Calculated properties

rutile TiO2, Co replacing Ti, q = 0, S = 1/2, approximately C1 symmetry
functional: HSE06
remark: a lower, rearranged state exists
net spin on all the Co atoms: 1.04 electrons
net spin on all the O atoms: -0.04 electrons
net spin on all the Ti atoms: -0.01 electrons

rutile GeO2, Co replacing Ge, charge -2, spin 3/2, about D2h symmetry
functional: DD-PBE0 on HSE06 geometries
net spin on all the Co atoms: 2.72 electrons
net spin on all the Ge atoms: 0.01 electrons
net spin on all the O atoms: 0.27 electrons